Computed values

## alpha-Al2O3 (R-3c), Zr migration by the interstitial mechanism, path: the lowest for long-range travel along one line, charge +2
DFT-PBEsol results
remark: a rival form or path lies close; not checked against measurements
lowest principal component of the activation elastic dipole tensor, transition state minus the orientation average of the ground state (positive if the crystal expands): -2.4 eV
middle principal value of the elastic dipole difference between the transition state and the orientational average of the ground state, positive for expansion: 1.2 eV
maximum eigenvalue of the elastic dipole difference P_saddle − ⟨Pgs⟩, with ⟨ ⟩ the average over orientations (positive = expansive): 8.9 eV

## 4H-SiC, diffusion of the Sn_Si-V_Si complex, path: the lowest for long-range travel within one plane, charge 0
hybrid DFT (HSE06) results
remark: a rival form or path lies close; the supercell may bias an open shell's anisotropy; not checked against measurements
lowest principal component of the activation elastic dipole tensor, transition state minus the orientation average of the ground state (positive if the crystal expands): 6.8 eV
middle principal value of the elastic dipole difference between the transition state and the orientational average of the ground state, positive for expansion: 10.1 eV
maximum eigenvalue of the elastic dipole difference P_saddle − ⟨Pgs⟩, with ⟨ ⟩ the average over orientations (positive = expansive): 35.4 eV

## beta-Ga2O3 (C2/m), P migration by the interstitial mechanism, path: the lowest for long-range travel along one line, charge +3
DFT-PBEsol results
remark: not checked against measurements
lowest principal component of the activation elastic dipole tensor, transition state minus the orientation average of the ground state (positive if the crystal expands): -15.6 eV
middle principal value of the elastic dipole difference between the transition state and the orientational average of the ground state, positive for expansion: -10.6 eV
maximum eigenvalue of the elastic dipole difference P_saddle − ⟨Pgs⟩, with ⟨ ⟩ the average over orientations (positive = expansive): -1.2 eV

## MgO, diffusion of the C_O-V_O complex, path: the lowest for long-range travel, charge 0
DFT-PBEsol results
remark: a change of spin could lower the barrier; the supercell may bias an open shell's anisotropy; not checked against measurements
lowest principal component of the activation elastic dipole tensor, transition state minus the orientation average of the ground state (positive if the crystal expands): 4.4 eV
middle principal value of the elastic dipole difference between the transition state and the orientational average of the ground state, positive for expansion: 5.2 eV
maximum eigenvalue of the elastic dipole difference P_saddle − ⟨Pgs⟩, with ⟨ ⟩ the average over orientations (positive = expansive): 17.5 eV

## monoclinic HfO₂ (P2₁/c), Zrᵢ migration, path: the lowest for long-range travel along one line, charge +2
DFT-PBEsol results
remark: a rival form or path lies close; not checked against measurements
lowest principal component of the activation elastic dipole tensor, transition state minus the orientation average of the ground state (positive if the crystal expands): 9.7 eV
middle principal value of the elastic dipole difference between the transition state and the orientational average of the ground state, positive for expansion: 13.3 eV
maximum eigenvalue of the elastic dipole difference P_saddle − ⟨Pgs⟩, with ⟨ ⟩ the average over orientations (positive = expansive): 15.8 eV

## cubic diamond (C), Siᵢ migration, path: the lowest for long-range travel, charge 0
DFT (r2SCAN) results
remark: a change of spin could lower the barrier; this method missed its lab check
lowest principal component of the activation elastic dipole tensor, transition state minus the orientation average of the ground state (positive if the crystal expands): -41.2 eV
middle principal value of the elastic dipole difference between the transition state and the orientational average of the ground state, positive for expansion: 4.1 eV
maximum eigenvalue of the elastic dipole difference P_saddle − ⟨Pgs⟩, with ⟨ ⟩ the average over orientations (positive = expansive): 23.2 eV

## anatase TiO2 (I41/amd), Ge migration by the interstitial mechanism, path: the lowest for long-range travel, charge +4
DFT (r2SCAN) results
remark: not checked against measurements
lowest principal component of the activation elastic dipole tensor, transition state minus the orientation average of the ground state (positive if the crystal expands): -4.2 eV
middle principal value of the elastic dipole difference between the transition state and the orientational average of the ground state, positive for expansion: -1.7 eV
maximum eigenvalue of the elastic dipole difference P_saddle − ⟨Pgs⟩, with ⟨ ⟩ the average over orientations (positive = expansive): 2.6 eV

## diamond cubic Si (Fd-3m), C migration by the vacancy mechanism, path: the lowest for long-range travel, on Si's site, paired with a vacancy of Si, charge 0
DD-r2SCAN results
remark: a change of spin could lower the barrier; a rival form or path lies close; the same calculation in r2SCAN missed its lab check
lowest principal component of the activation elastic dipole tensor, transition state minus the orientation average of the ground state (positive if the crystal expands): -5.4 eV
middle principal value of the elastic dipole difference between the transition state and the orientational average of the ground state, positive for expansion: -3.4 eV
maximum eigenvalue of the elastic dipole difference P_saddle − ⟨Pgs⟩, with ⟨ ⟩ the average over orientations (positive = expansive): 14.2 eV

## AlN, Snᵢ migration, path: the lowest for long-range travel within one plane, charge 0
DFT-PBEsol results
remark: depends on the cell's size; a rival form or path lies close; not checked against measurements
lowest principal component of the activation elastic dipole tensor, transition state minus the orientation average of the ground state (positive if the crystal expands): -7.4 eV
middle principal value of the elastic dipole difference between the transition state and the orientational average of the ground state, positive for expansion: -4.5 eV
maximum eigenvalue of the elastic dipole difference P_saddle − ⟨Pgs⟩, with ⟨ ⟩ the average over orientations (positive = expansive): 13.5 eV